Simulation summary

At the G0W0 from r2SCAN level, Li2O2 [P-62m] (gap: G0W0) shows a calculated least direct gap by G0W0, before the exciton of 7.16 eV.
According to r²SCAN, Ba2GeC3H2 [R-3m] has a magnetic moment of 0.00 μB per atom.